DFT results

crystal; space group; theory; atomic volume [A^3/atom]
La4Cu3Si; Pmm2; r²SCAN; 25.5
Pb5PoS4; Immm; r2SCAN+rVV10; 28.3
Ca5Zn2; C2/c; r²SCAN; 33.3
Na2CdOsO6; P21/c; r²SCAN; 12.2
C21H34O4SSi; P1; r2SCAN+rVV10; 8.6
La2NSe; R3m; r²SCAN; 23.3
Nb6BiSb; Pm-3; r²SCAN; 18.8
Sr8Ag2Zn; Cm; r²SCAN; 43.0